Formula & Symmetry & System & Method & Specific surface energy [J m⁻²] \\
\hline
Sr2TeF2 & I4/mmm, no. 139 & (103) facet & r²SCAN & 0.49 \\
Gd2Mn2Ni5Cu3 & Cmcm & (100) surface & r²SCAN & 1.82 \\